## AlN(10-10) with F singly capping each top Al and H singly capping each top N, after replacing 2.2 N per nm² with 3 F each, surface area of 0.93 nm² per cell
r2SCAN+rVV10 results
remark: a rebuilt layer, which a real surface needn't reach
number of broken back bonds in the cell: 2

## initially bare InP(110), after adsorbing 4.1 Br per nm², 1.47 nm² cell
r2SCAN+rVV10 results
remark: a rebuilt layer, which a real surface needn't reach
number of broken back bonds in the cell: 3

## F-adsorbed Au(111) (θ = 13.7 F/nm², initially adsorbate-free surface), surface area of 0.87 nm² per cell
r2SCAN+rVV10 results
remark: a rebuilt layer, which a real surface needn't reach
number of broken back bonds in the cell: 19

## α-quartz SiO2(0001) with 9.7 F per nm², after replacing 2.8 O per nm² by 2 F each, 1.44 nm² cell
r2SCAN+rVV10 results
number of broken back bonds in the cell: 0